First-principles data

formula; space group; system; method; result
La₄MnOS₆; P6₃mc; -; r2SCAN + spin-orbit coupling; "Mn orbital moment for magnetization along the c axis 0.007 μ_B; orbital moment per Mn atom (M ∥ a) 0.006 μ_B"
ScNbFe2; Fm-3m; -; r2SCAN + spin-orbit coupling; "magnetocrystalline anisotropy energy per unit volume 0.030 MJ/m³; E_MAE 0.0056 meV per magnetic atom"
Y2AuSi2; P4/mbm; -; r2SCAN; "electric field gradient V_zz at Au -2.98 ×10²¹ V/m²; Au quadrupolar asymmetry parameter η_Q 0.00; Au NQCC (absolute value) 39.4 MHz; highest-frequency Au NQR line 19.7 MHz"
K₂B₂S₇; C2/c; p-type conduction; r2SCAN + spin-orbit coupling; "maximum PF/τ at 300 K 5.2 ×10¹⁰ W/(m K² s); maximum PF/τ at 600 K 8.7 ×10¹⁰ W/(m K² s); maximum PF/τ at 900 K 11 ×10¹⁰ W/(m K² s)"
thortveitite-type Zn₂P₂O₇; -; Cu on the Zn site, growth conditions giving the lowest defect formation energy; r2SCAN with HSE06 band edges; "defect formation energy at the valence band maximum (q = +1) -0.76 eV; defect formation energy at the valence band maximum (q = 0) 0.05 eV"
BiMn₂O₂(PO₄); Pnma; T = 300 K; r2SCAN+U; "phonon thermal conductivity along the a axis 1.4 W m⁻¹ K⁻¹; κ_L,b 2.9 W m⁻¹ K⁻¹; lattice thermal conductivity along the c axis 1.6 W m⁻¹ K⁻¹"
Ag₂Ni₂SbO₆; C2/m; -; HSE06; calculated energy band gap 0.5 eV
Ge; -; substitutional Ga atom next to a substitutional In atom; r2SCAN; binding energy ((Ga_Ge–In_Ge)′′ formed from Ga_Ge′ + In_Ge′, energy cost of separating the pair) -0.56 eV